DFT results

Sr₂CeZrN₄ (strontium cerium zirconium nitride) (space group P2/m, no. 10) ((1,1) superlattice) was studied in HSE06, where its mean distance from Ce to its 6 nearest neighbours equals 2.381 Å and its mean distance from Zr to its 6 nearest neighbours equals 2.306 Å.